Relaxed structures from a DFT study of interstitial O near the interface of Al2O3 on Ge(001)

They can include metastable forms and reference structures, such as a clean host or a free molecule. Learned potentials proposed many of the starting structures, and made any amorphous part.

A periodic cell (Al52Ge96H4O91), relaxed in r2SCAN:
243
Lattice="11.3521 0 0 0 11.3521 0 0.9681 0.4424 29.8057" pbc="T T T"
O 8.526 8.732 0.067
Ge 5.015 10.574 0.39
Ge 2.056 1.955 0.494
Ge 4.398 4.231 0.459
Ge 7.474 1.427 0.662
Ge 10.574 4.889 0.693
Ge 1.063 6.549 0.789
Ge 7.456 7.433 0.816
Ge 9.876 9.702 0.856
Ge 3.354 0.321 1.873
Ge 5.97 2.938 1.916
Ge 0.29 3.052 1.877
Ge 3.065 5.745 1.934
Ge 5.837 8.804 1.948
Ge 8.846 5.85 2.1
Ge 0.241 8.476 2.083
Ge 8.772 0.059 2.165
Ge 1.757 10.13 3.214
Ge 10.283 1.561 3.334
Ge 4.463 7.263 3.286
Ge 1.749 4.311 3.429
Ge 7.335 4.411 3.368
Ge 4.627 1.6 3.482
Ge 7.331 10.004 3.505
Ge 10.18 7.233 3.618
Ge 0.329 0.137 4.769
Ge 8.834 2.984 4.777
Ge 5.927 5.89 4.776
Ge 3.077 8.661 4.761
Ge 5.985 0.134 4.904
Ge 3.148 2.96 4.9
Ge 0.318 5.746 4.866
Ge 8.762 8.657 4.968
Ge 7.475 1.549 6.228
Ge 1.666 1.56 6.239
Ge 4.53 4.487 6.213
Ge 1.669 7.257 6.234
Ge 4.54 10.007 6.196
Ge 10.256 10.088 6.25
Ge 10.206 4.395 6.257
Ge 7.358 7.203 6.304
O 4.575 1.569 6.542
Ge 3.413 0.398 7.515
Ge 5.719 2.74 7.511
Ge 8.861 0.158 7.703
Ge 0.251 2.965 7.689
Ge 8.774 5.764 7.728
Ge 3.12 5.863 7.678
Ge 5.927 8.64 7.695
Ge 0.309 8.688 7.724
Ge 1.833 10.189 8.938
Ge 7.292 4.263 8.969
Ge 1.712 4.391 9.085
Ge 4.524 7.247 9.121
Ge 10.207 7.23 9.084
Ge 7.369 10.09 9.086
Ge 10.233 1.568 9.15
Ge 4.565 1.56 9.342
Ge 6.01 5.79 10.438
Ge 8.764 2.998 10.52
Ge 11.641 5.818 10.538
Ge 3.056 8.689 10.475
Ge 8.781 8.657 10.531
Ge 0.361 11.469 10.474
Ge 3.06 2.978 10.631
Ge 6.029 11.48 10.659
Ge 10.244 4.338 11.935
Ge 4.574 4.438 11.855
Ge 7.335 7.207 11.932
Ge 4.492 10.039 11.904
Ge 10.246 10.124 11.864
Ge 1.651 1.51 12.032
Ge 7.472 1.57 12.044
Ge 1.703 7.279 11.953
Ge 5.939 3.043 13.333
Ge 3.17 5.804 13.285
Ge 8.827 5.786 13.316
Ge 5.864 8.645 13.335
Ge 11.618 8.766 13.352
Ge 3.135 11.432 13.418
Ge 8.976 11.508 13.443
Ge 11.533 2.874 13.484
Ge 1.799 4.317 14.648
Ge 7.355 10.089 14.603
Ge 4.65 1.49 14.74
Ge 10.189 7.307 14.682
Ge 7.469 4.328 14.772
Ge 4.47 7.208 14.788
Ge 1.631 10.147 14.916
Ge 10.135 1.618 15.155
Ge 11.757 5.883 15.839
Ge 6.442 0.479 15.996
Ge 6.27 6.052 16.006
Ge 8.557 8.579 16.037
Ge 3.111 2.798 16.112
Ge 2.766 8.365 16.185
Ge 7.909 2.47 16.399
Ge 0.578 0.441 16.593
O 7.466 7.242 16.682
O 1.484 7.062 16.84
H 11.03 5.196 17.009
O 1.775 1.907 17.103
O 6.382 3.136 17.382
O 9.103 9.502 17.388
H 5.933 11.499 17.387
O 3.56 9.145 17.495
O 3.59 3.548 17.656
O 5.785 5.843 17.734
O 8.703 2.312 18.07
O 11.714 10.996 18.105
O 6.473 9.152 18.199
Al 5.246 4.221 18.407
Al 1.841 3.144 18.581
Al 0.988 6.75 18.601
Al 6.597 7.348 18.556
Al 4.782 9.178 18.698
O 1.687 5.082 18.816
Al 7.05 2.407 18.997
O 11.41 3.052 18.987
Al 8.35 9.369 18.995
O 5.773 1.278 19.228
O 1.269 8.317 19.208
O 10.746 6.198 19.336
O 8.138 7.574 19.395
Al 11.698 9.772 19.401
Al 9.867 2.211 19.546
O 5.054 7.675 19.579
O 6.606 3.952 19.732
O 4.364 4.77 19.837
O 10.061 9.159 19.842
O 4.457 10.396 19.935
Al 11.197 4.571 20.043
O 7.704 10.654 20.049
O 2.492 3.003 20.231
Al 6.021 11.293 20.227
Al 2.708 4.919 20.343
Al 9.784 7.429 20.331
O 8.105 1.883 20.363
O 10.261 0.687 20.557
O 9.769 3.729 20.692
O 1.358 10.693 20.704
Al 5.625 4.417 21.144
O 2.957 6.568 21.089
Al 3.096 10.473 21.095
O 1.058 4.962 21.291
Al 4.527 7.491 21.272
Al 8.542 11.656 21.36
Al 8.413 3.109 21.625
Al 11.616 0.438 21.659
O 5.654 6.118 21.701
O 11.167 7.377 21.72
O 8.776 6.961 21.815
Al 2.725 2.382 21.878
Al 1.397 6.614 21.93
O 3.45 0.647 22.023
O 3.511 8.984 22.002
O 6.27 11.521 21.999
O 4.572 3.285 22.067
O 6.247 8.507 22.107
O 0.965 1.892 22.325
O 7.262 4.202 22.343
Al 7.074 6.971 22.282
O 8.822 1.658 22.587
O 8.502 10.326 22.68
Al 4.91 0.596 23.069
Al 10.037 7.093 23.055
Al 6.762 9.859 23.115
O 11.267 10.883 23.157
O 2.577 3.245 23.498
O 1.719 6.706 23.592
Al 4.298 3.451 23.817
Al 3.85 9.059 23.758
O 5.111 10.368 23.868
O 7.399 6.43 23.95
Al 9.758 10.239 23.979
Al 0.898 2.686 24.054
Al 7.114 4.576 24.103
O 10.383 5.773 24.226
O 10.001 8.444 24.177
O 4.831 1.821 24.321
Al 8.865 1.824 24.3
O 10.293 2.886 24.437
O 4.442 7.586 24.366
O 5.308 4.764 24.523
O 7.372 2.753 24.58
O 2.585 10.01 24.631
Al 1.045 10.906 24.559
Al 12.131 5.913 24.721
O 7.142 9.11 24.836
O 9.023 11.555 25.006
O 1.318 1.225 25.055
O 0.877 4.23 25.181
Al 9.935 4.395 25.396
Al 4.905 6.335 25.427
Al 7.65 7.457 25.369
O 11.212 10.057 25.581
O 8.156 4.707 25.679
Al 10.722 8.244 25.938
Al 5.175 1.461 26.062
O 12.018 6.964 26.141
O 6.579 11.722 26.19
Al 7.302 3.236 26.338
Al 6.426 9.963 26.273
O 9.052 7.623 26.408
Al 3.245 10.134 26.356
O 3.725 0.564 26.456
O 6.342 6.875 26.458
O 2.768 3.083 26.647
O 3.771 5.867 26.703
Al 8.394 11.666 26.746
Al 2.128 1.428 26.765
O 5.652 2.975 26.825
O 8.512 2.138 26.918
O 2.764 8.492 26.943
O 4.881 9.585 26.948
Al 0.918 3.829 26.958
O 10.456 4.05 27.05
O 1.694 10.954 27.216
Al 2.148 6.82 27.259
O 7.919 9.946 27.328
Al 11.266 10.559 27.434
O 11.939 2.158 27.488
Al 3.48 4.333 27.597
O 9.986 11.732 27.587
O 10.718 8.892 27.653
Al 10.145 2.269 27.764
O 1.788 5.074 27.866
Al 8.988 8.648 27.945
Al 6.401 6.809 28.264
Al 3.89 8.602 28.416
O 6.242 5.17 28.848
H 5.551 10.538 28.837
O 8.008 7.434 28.886
O 2.614 1.347 28.961
O 2.542 7.329 28.957
Al 2.143 11.023 28.985
H 10.942 5.096 29.125
O 5.251 7.771 29.054
O 3.969 3.754 29.345
O 11.781 10.772 29.295
O 9.612 2.607 29.426
O 3.313 9.91 29.44
O 7.312 0.76 29.637

A periodic cell (Al52Ge96H4O91, charge +1, net moment 1 μB), relaxed in r2SCAN:
243
Lattice="11.3521 0 0 0 11.3521 0 0.9681 0.4424 29.8057" pbc="T T T"
O 8.512 8.752 0.077
Ge 4.988 10.647 0.341
Ge 2.032 1.976 0.51
Ge 4.372 4.245 0.472
Ge 7.467 1.448 0.66
Ge 10.539 4.904 0.679
Ge 1.033 6.55 0.788
Ge 7.429 7.463 0.814
Ge 9.86 9.719 0.866
Ge 3.336 0.348 1.876
Ge 5.957 2.954 1.904
Ge 0.239 3.057 1.867
Ge 3.036 5.758 1.933
Ge 5.795 8.878 1.874
Ge 8.81 5.865 2.085
Ge 0.218 8.483 2.068
Ge 8.744 0.076 2.176
Ge 4.406 7.377 3.201
Ge 1.718 10.165 3.194
Ge 10.237 1.592 3.367
Ge 1.699 4.316 3.422
Ge 7.286 4.442 3.357
Ge 4.627 1.611 3.487
Ge 7.29 10.011 3.507
Ge 10.146 7.244 3.601
Ge 5.862 6.009 4.62
Ge 3.04 8.727 4.732
Ge 0.321 0.164 4.761
Ge 8.757 3.007 4.786
Ge 5.959 0.134 4.906
Ge 3.1 2.94 4.856
Ge 0.27 5.759 4.854
Ge 8.725 8.648 4.963
Ge 4.309 4.719 5.983
Ge 1.612 7.314 6.201
Ge 4.498 10.05 6.23
Ge 10.23 10.107 6.23
Ge 1.71 1.522 6.281
Ge 7.461 1.501 6.264
Ge 10.197 4.364 6.256
Ge 7.296 7.18 6.279
O 5.612 4.21 7.069
Ge 3.01 5.927 7.631
Ge 8.857 0.123 7.703
Ge 0.266 2.951 7.675
Ge 8.768 5.758 7.681
Ge 5.919 8.647 7.67
Ge 11.58 8.672 7.667
Ge 3.125 11.447 7.69
Ge 6.231 2.79 7.92
Ge 4.552 1.485 9.139
Ge 10.26 1.537 9.136
Ge 1.702 4.395 9.064
Ge 4.542 7.198 9.064
Ge 10.189 7.201 9.092
Ge 1.708 10.026 9.076
Ge 7.38 10.047 9.087
Ge 7.553 4.323 9.245
Ge 3.107 2.942 10.503
Ge 6.003 5.78 10.458
Ge 11.653 5.802 10.531
Ge 3.121 8.609 10.49
Ge 8.783 8.628 10.531
Ge 0.344 11.465 10.508
Ge 6.008 11.466 10.572
Ge 8.923 2.928 10.651
Ge 4.58 4.374 11.829
Ge 7.349 7.188 11.945
Ge 4.519 10.033 11.888
Ge 10.239 10.09 11.88
Ge 1.717 1.506 11.989
Ge 7.452 1.528 12.028
Ge 10.335 4.339 12.013
Ge 1.709 7.25 11.958
Ge 5.949 3.012 13.325
Ge 3.187 5.761 13.26
Ge 8.85 5.77 13.33
Ge 5.881 8.636 13.327
Ge 11.628 8.74 13.352
Ge 3.155 11.415 13.4
Ge 8.957 11.481 13.431
Ge 11.625 2.853 13.493
Ge 7.371 10.057 14.617
Ge 4.665 1.461 14.745
Ge 1.85 4.301 14.674
Ge 10.209 7.287 14.702
Ge 7.475 4.313 14.764
Ge 4.479 7.186 14.762
Ge 1.643 10.135 14.902
Ge 10.159 1.61 15.119
Ge 11.781 5.857 15.847
Ge 6.451 0.441 16.005
Ge 6.279 6.04 16.009
Ge 8.575 8.556 16.05
Ge 3.138 2.775 16.128
Ge 2.771 8.342 16.175
Ge 7.871 2.465 16.417
Ge 0.589 0.439 16.595
O 7.481 7.219 16.682
O 1.497 7.048 16.84
H 11.052 5.162 17.009
O 1.779 1.901 17.1
O 6.373 3.126 17.379
O 9.106 9.498 17.39
H 5.945 11.511 17.409
O 3.58 9.127 17.469
O 3.599 3.53 17.67
O 5.783 5.836 17.73
O 8.697 2.304 18.063
O 11.719 10.989 18.097
O 6.471 9.138 18.192
Al 5.239 4.22 18.419
Al 1.839 3.143 18.59
Al 0.996 6.747 18.611
Al 6.594 7.341 18.569
Al 4.779 9.168 18.697
O 1.693 5.077 18.816
Al 7.045 2.395 19.007
O 11.406 3.049 18.985
Al 8.355 9.362 19.002
O 5.777 1.254 19.21
O 1.277 8.321 19.196
O 10.751 6.197 19.337
O 8.14 7.567 19.396
Al 11.7 9.769 19.405
Al 9.866 2.207 19.551
O 5.052 7.668 19.583
O 6.593 3.94 19.73
O 4.361 4.775 19.844
O 10.063 9.153 19.842
O 4.45 10.387 19.93
Al 11.194 4.568 20.047
O 7.702 10.645 20.052
O 2.49 3.001 20.236
Al 6.017 11.279 20.229
Al 9.786 7.424 20.339
O 8.103 1.881 20.364
Al 2.706 4.917 20.353
O 10.256 0.682 20.557
O 9.764 3.726 20.691
O 1.353 10.691 20.706
O 2.951 6.569 21.093
Al 3.092 10.471 21.098
Al 5.623 4.417 21.152
O 1.055 4.96 21.293
Al 4.523 7.491 21.28
Al 8.533 11.651 21.367
Al 8.412 3.107 21.631
Al 11.609 0.435 21.663
O 5.653 6.118 21.704
O 11.165 7.374 21.725
O 8.773 6.963 21.821
Al 2.718 2.378 21.884
Al 1.394 6.61 21.939
O 3.447 0.646 22.023
O 3.507 8.984 22.007
O 6.266 11.525 21.997
O 4.567 3.286 22.071
O 6.241 8.508 22.111
O 0.957 1.891 22.328
O 7.257 4.2 22.344
Al 7.071 6.974 22.289
O 8.819 1.656 22.59
O 8.493 10.326 22.688
Al 4.907 0.6 23.071
Al 10.033 7.097 23.062
Al 6.756 9.857 23.125
O 11.258 10.882 23.161
O 2.569 3.246 23.501
O 1.716 6.703 23.6
Al 4.29 3.454 23.82
Al 3.844 9.063 23.763
O 5.107 10.373 23.871
O 7.392 6.433 23.957
Al 9.75 10.242 23.988
Al 0.889 2.689 24.056
Al 7.107 4.577 24.107
O 10.378 5.777 24.234
O 9.997 8.448 24.184
O 4.823 1.824 24.325
Al 8.859 1.826 24.303
O 10.285 2.89 24.44
O 4.437 7.592 24.376
O 5.301 4.767 24.526
O 7.367 2.756 24.586
O 2.579 10.012 24.64
Al 1.038 10.906 24.562
Al 12.125 5.916 24.73
O 7.134 9.112 24.845
O 9.015 11.559 25.015
O 1.309 1.226 25.057
O 0.871 4.232 25.187
Al 9.926 4.398 25.402
Al 4.898 6.338 25.431
Al 7.642 7.459 25.378
O 11.207 10.063 25.59
O 8.148 4.711 25.684
Al 10.719 8.249 25.946
Al 5.164 1.469 26.067
O 12.013 6.97 26.149
O 6.569 11.73 26.197
Al 7.293 3.241 26.343
Al 6.416 9.97 26.28
O 9.045 7.63 26.415
Al 3.237 10.138 26.364
O 3.715 0.569 26.464
O 6.333 6.881 26.47
O 2.761 3.085 26.654
O 3.766 5.873 26.712
Al 2.116 1.431 26.758
O 5.641 2.985 26.831
Al 8.383 11.676 26.755
O 8.501 2.148 26.936
Al 0.912 3.832 26.962
O 2.756 8.499 26.961
O 4.873 9.595 26.966
O 10.45 4.053 27.057
O 1.686 10.961 27.232
Al 2.144 6.825 27.264
O 7.906 9.955 27.339
Al 11.256 10.569 27.439
O 11.935 2.16 27.497
Al 3.472 4.337 27.599
O 9.975 11.741 27.597
O 10.71 8.901 27.664
Al 10.139 2.275 27.771
O 1.78 5.077 27.873
Al 8.979 8.658 27.944
Al 6.386 6.823 28.273
Al 3.881 8.613 28.432
H 5.479 10.647 28.789
O 6.225 5.187 28.87
O 7.996 7.449 28.893
O 2.611 1.352 28.991
O 2.542 7.325 28.967
Al 2.131 11.031 28.997
H 10.913 5.09 29.113
O 5.249 7.793 29.079
O 11.765 10.796 29.312
O 9.627 2.619 29.445
O 3.946 3.77 29.362
O 3.295 9.913 29.465
O 7.299 0.815 29.604

A periodic cell (Al52Ge96H4O91, charge -1, net moment 1 μB), relaxed in r2SCAN:
243
Lattice="11.3521 0 0 0 11.3521 0 0.9681 0.4424 29.8057" pbc="T T T"
O 8.522 8.733 0.063
Ge 5.019 10.576 0.405
Ge 2.051 1.956 0.501
Ge 4.395 4.233 0.469
Ge 7.468 1.429 0.671
Ge 10.575 4.895 0.711
Ge 1.064 6.552 0.801
Ge 7.453 7.436 0.826
Ge 9.873 9.704 0.866
Ge 3.353 0.326 1.878
Ge 5.967 2.938 1.916
Ge 0.289 3.053 1.887
Ge 3.063 5.744 1.94
Ge 5.839 8.808 1.962
Ge 8.843 5.855 2.11
Ge 0.234 8.477 2.087
Ge 8.767 0.061 2.167
Ge 1.754 10.131 3.224
Ge 10.281 1.56 3.344
Ge 4.463 7.262 3.297
Ge 1.753 4.307 3.443
Ge 7.332 4.411 3.377
Ge 4.626 1.602 3.493
Ge 7.331 10.01 3.523
Ge 10.181 7.234 3.632
Ge 0.327 0.139 4.773
Ge 8.833 2.985 4.778
Ge 5.929 5.89 4.779
Ge 3.075 8.658 4.762
Ge 5.979 0.141 4.918
Ge 3.152 2.955 4.91
Ge 0.32 5.746 4.869
Ge 8.761 8.659 4.973
Ge 7.481 1.55 6.241
Ge 4.532 4.489 6.224
Ge 1.669 7.256 6.246
Ge 4.539 10 6.206
Ge 1.664 1.556 6.252
Ge 10.206 4.394 6.264
Ge 7.36 7.2 6.313
Ge 10.258 10.086 6.261
O 4.58 1.56 6.521
Ge 3.413 0.39 7.505
Ge 5.722 2.739 7.498
Ge 8.866 0.159 7.703
Ge 11.598 2.962 7.687
Ge 8.774 5.761 7.726
Ge 3.123 5.865 7.676
Ge 5.929 8.635 7.694
Ge 0.309 8.686 7.724
Ge 1.833 10.187 8.946
Ge 7.292 4.26 8.975
Ge 1.71 4.39 9.086
Ge 4.527 7.245 9.129
Ge 10.205 7.228 9.089
Ge 7.37 10.09 9.089
Ge 10.236 1.566 9.16
Ge 4.564 1.56 9.333
Ge 6.012 5.789 10.432
Ge 8.764 2.996 10.515
Ge 11.642 5.816 10.535
Ge 3.059 8.687 10.469
Ge 8.78 8.653 10.527
Ge 0.362 11.466 10.471
Ge 3.058 2.971 10.62
Ge 6.03 11.485 10.65
Ge 4.57 4.435 11.85
Ge 10.24 4.338 11.937
Ge 7.334 7.204 11.934
Ge 4.493 10.042 11.902
Ge 10.241 10.125 11.866
Ge 1.645 1.511 12.035
Ge 7.471 1.573 12.046
Ge 1.702 7.282 11.954
Ge 5.935 3.046 13.323
Ge 3.169 5.804 13.275
Ge 8.822 5.783 13.314
Ge 5.864 8.646 13.326
Ge 11.618 8.767 13.346
Ge 3.135 11.434 13.409
Ge 8.973 11.508 13.437
Ge 11.528 2.871 13.482
Ge 1.798 4.317 14.643
Ge 7.352 10.09 14.602
Ge 4.65 1.494 14.733
Ge 10.187 7.307 14.677
Ge 7.463 4.325 14.776
Ge 4.471 7.206 14.785
Ge 1.635 10.149 14.917
Ge 10.131 1.612 15.165
Ge 11.757 5.885 15.832
Ge 6.448 0.493 15.986
Ge 6.264 6.05 15.999
Ge 8.556 8.578 16.03
Ge 3.11 2.798 16.106
Ge 2.773 8.368 16.173
Ge 7.94 2.465 16.378
Ge 0.577 0.433 16.583
O 7.46 7.243 16.686
O 1.483 7.065 16.838
H 11.033 5.199 17.005
O 1.776 1.905 17.103
O 6.384 3.136 17.386
O 9.105 9.494 17.387
H 5.939 11.5 17.372
O 3.56 9.14 17.497
O 3.587 3.548 17.656
O 5.782 5.843 17.733
O 8.708 2.315 18.071
O 11.717 10.993 18.103
O 6.476 9.155 18.204
Al 5.251 4.218 18.4
Al 6.601 7.346 18.542
Al 1.846 3.138 18.574
Al 0.987 6.75 18.591
Al 4.783 9.177 18.695
O 1.686 5.082 18.817
Al 7.053 2.409 18.985
O 11.414 3.05 18.988
Al 8.348 9.368 18.99
O 5.772 1.285 19.24
O 1.268 8.31 19.218
O 10.747 6.197 19.335
O 8.138 7.573 19.395
Al 11.7 9.77 19.395
Al 9.869 2.211 19.539
O 5.058 7.675 19.578
O 6.615 3.952 19.738
O 4.368 4.766 19.835
O 10.062 9.159 19.843
O 4.46 10.393 19.936
Al 11.202 4.57 20.037
O 7.707 10.653 20.05
O 2.494 3.002 20.23
Al 6.025 11.293 20.225
Al 2.71 4.917 20.338
Al 9.784 7.428 20.328
O 8.107 1.88 20.358
O 10.264 0.689 20.559
O 9.77 3.73 20.689
O 1.36 10.691 20.705
Al 5.627 4.417 21.14
O 2.96 6.565 21.09
Al 3.098 10.471 21.093
O 1.06 4.96 21.29
Al 4.528 7.489 21.268
Al 8.546 11.658 21.357
Al 8.409 3.111 21.615
Al 11.62 0.436 21.658
O 5.654 6.117 21.702
O 11.168 7.375 21.721
O 8.777 6.961 21.814
Al 2.728 2.383 21.876
Al 1.398 6.611 21.926
O 3.452 0.646 22.023
O 3.512 8.982 22.004
O 6.271 11.518 22
O 4.575 3.286 22.068
O 6.25 8.507 22.108
O 0.968 1.891 22.327
O 7.265 4.206 22.344
Al 7.075 6.97 22.281
O 8.819 1.662 22.584
O 8.505 10.328 22.679
Al 4.911 0.594 23.068
Al 10.037 7.093 23.054
Al 6.765 9.86 23.114
O 11.27 10.885 23.159
O 2.58 3.245 23.499
O 1.719 6.703 23.589
Al 4.301 3.45 23.818
Al 3.851 9.058 23.76
O 5.111 10.367 23.866
O 7.4 6.432 23.95
Al 9.761 10.241 23.98
Al 0.901 2.685 24.056
Al 7.114 4.577 24.102
O 10.384 5.773 24.224
O 10.001 8.444 24.176
O 4.832 1.819 24.32
Al 8.865 1.825 24.298
O 10.295 2.885 24.434
O 4.441 7.584 24.369
O 5.308 4.765 24.524
O 7.372 2.755 24.577
O 2.585 10.012 24.633
Al 1.046 10.909 24.566
Al 12.131 5.915 24.721
O 7.143 9.109 24.835
O 9.024 11.556 25.002
O 1.32 1.228 25.06
O 0.877 4.231 25.18
Al 9.935 4.394 25.393
Al 4.902 6.335 25.433
Al 7.649 7.457 25.372
O 11.21 10.059 25.581
O 8.157 4.707 25.676
Al 10.719 8.246 25.94
Al 5.177 1.458 26.063
O 12.015 6.968 26.137
O 6.581 11.72 26.186
Al 7.305 3.235 26.336
Al 6.427 9.961 26.276
O 9.05 7.625 26.41
Al 3.244 10.136 26.36
O 3.725 0.567 26.458
O 6.342 6.872 26.459
O 2.766 3.088 26.655
O 3.766 5.869 26.706
Al 8.395 11.665 26.745
Al 2.129 1.432 26.78
O 5.658 2.97 26.821
O 8.516 2.137 26.907
O 2.758 8.493 26.943
O 4.879 9.583 26.938
Al 0.913 3.831 26.959
O 10.452 4.051 27.046
O 1.693 10.957 27.218
Al 2.141 6.825 27.264
O 7.921 9.944 27.326
Al 11.266 10.559 27.442
O 11.934 2.161 27.489
Al 3.467 4.341 27.61
O 9.986 11.732 27.585
O 10.718 8.891 27.653
Al 10.141 2.269 27.768
O 1.777 5.08 27.863
Al 8.989 8.649 27.957
Al 6.401 6.807 28.269
Al 3.882 8.598 28.42
O 6.233 5.169 28.849
O 8.005 7.433 28.889
H 5.554 10.529 28.855
O 2.61 1.35 28.958
O 2.536 7.33 28.959
O 5.249 7.774 29.046
Al 2.139 11.026 28.991
H 10.947 5.105 29.141
O 3.96 3.761 29.345
O 11.778 10.771 29.296
O 9.601 2.607 29.422
O 3.311 9.912 29.432
O 7.31 0.761 29.634
